Computed values

r2SCAN run on FeNi4Ru (P-1, no. 2), 99Ru Mössbauer parameters finished: isomer shift (IS) at the Ru site relative to Ru metal = 0.06 mm/s, Ru Mössbauer quadrupole coupling constant e²qQ = -0.33 mm/s, electric field gradient V_zz at Ru = -4.29 ×10²¹ V/m², η_Q(Ru) = 0.59
r2SCAN run on Fe6CoRu (R-3m, no. 166), 99Ru Mössbauer parameters finished: isomer shift (IS) at the Ru site relative to Ru metal = -0.07 mm/s, Ru Mössbauer quadrupole coupling constant e²qQ = -0.02 mm/s, electric field gradient V_zz at Ru = -0.28 ×10²¹ V/m², η_Q(Ru) = 0.00